Computed values

Q: What does r2SCAN ΔSCF on r2SCAN+rVV10 geometries give for a surface Mg atom (bonded to 5 O, and to Br of the adsorbate; 0.1 Å above the adsorbate-free surface's top heavy atom) beside reacted HBr (split into Br (on Mg) and H (on O)) on clean (100)-oriented MgO surface (coverage 0.71 per nm²) (remark: its lab check passed, but had no case like this; its calibration, in a metal, may not carry over; other products may be lower)?
A: The BE(Mg 2p3/2) relative to E_vac of the surface prior to adsorption (single-line experimental calibration) is 53.85 eV.